Task: estimate the r²SCAN+rVV10 result for a loss peak (mostly the O-H stretch of OH bonded to Ga and Mo) in the infrared difference spectrum (after less before, reacting groups only, field normal to the surface, 20 cm-1 line width) of the step O-H* + O-MoO2Cl* → (O)2MoO2* + HCl (earlier: MoO2Cl2 binds at O-H and loses Cl as HCl) on amorphous InGaZnO4 with 6.9 OH per nm² (1.2 nm² cell) (remark: not checked against measurements; one small patch, and a learned potential made the glass; the product may have lower forms).
Answer: infrared (IR) absorption intensity lost per simulation cell, as for one line of the same height 17 km/mol

Q: What does r²SCAN+rVV10 give for a loss peak (mostly the antisymmetric deformation of CH3 bonded to Si) in the infrared difference spectrum (after less before, reacting groups only, field normal to the surface, 20 cm-1 line width) of the step O-SiMe3* + AlMe3 → O-AlMe2* + SiMe4 (earlier: SiMe3(NMe2) binds at O-H and loses NMe2 as HNMe2) on α-cristobalite SiO2(101) with 4.9 single silanols per nm² (1.6 nm² cell) (remark: not checked against measurements; the product may have lower forms)?
A: The infrared (IR) absorption intensity lost per simulation cell, as for one line of the same height is 5.8 km/mol.

Task: estimate the r²SCAN+rVV10 result for a loss peak (mostly the Ge-H stretch of GeH bonded to three Ge) in the infrared difference spectrum (after less before, reacting groups only, field normal to the surface, 20 cm-1 line width) of the step Ge-H* + Hf(NEtMe)4 → Ge-NEtMe* + HfH(NEtMe)3 on H-passivated Ge(100)-2×1 surface made up of H–Ge–Ge–H dimers (A_cell = 1.3 nm²) (remark: not checked against measurements; the product may have lower forms).
Answer: infrared (IR) absorption intensity lost per simulation cell, as for one line of the same height 28 km/mol

Task: estimate the r²SCAN+rVV10 result for a loss peak (mostly the O-H stretch of weakly hydrogen-bonded OH bonded to three La; the higher in wavenumber of 2 such) in the infrared difference spectrum (after less before, reacting groups only, field normal to the surface, 20 cm-1 line width) of the step O-H* + O-HfCl3* → (O)2HfCl2* + HCl (earlier: HfCl4 binds at O-H and loses Cl as HCl) on hydroxylated hexagonal La₂O₃(0001) with 10.0 × 10¹⁴ OH per cm² (A_cell = 1.2 nm²) (remark: not checked against measurements; one of several forms of this termination; the product may have lower forms).
Answer: infrared (IR) absorption intensity lost per simulation cell, as for one line of the same height 36 km/mol

Q: What does r²SCAN+rVV10 give for a loss peak (mostly the O-H stretch of hydrogen-bonded OH bonded to two Hf) in the infrared difference spectrum (after less before, reacting groups only, field normal to the surface, 20 cm-1 line width) of the step N-H* + MoO2Cl2 → N-MoO2Cl* + HCl on aminated monoclinic HfO2(001), with 3.8 bridging NH2 and 3.8 bridging OH per nm² (1.1 nm² cell) (remark: not checked against measurements; the product may have lower forms)?
A: The infrared (IR) absorption intensity lost per simulation cell, as for one line of the same height is 4.7 km/mol.

Q: What does r²SCAN+rVV10 give for a loss peak (mostly the O-H stretch of OH bonded to Hf and Si) in the infrared difference spectrum (after less before, reacting groups only, field normal to the surface, 20 cm-1 line width) of the step O-H* + O-HfCl3* → (O)2HfCl2* + HCl (earlier: HfCl4 binds at O-H and loses Cl as HCl) on Si(100)-(2×1) with coadsorbed OH and H (one pair per dimer, all OH along one edge of the dimer row) (A_cell = 1.2 nm²) (remark: not checked against measurements; the product may have lower forms)?
A: The infrared (IR) absorption intensity lost per simulation cell, as for one line of the same height is 17 km/mol.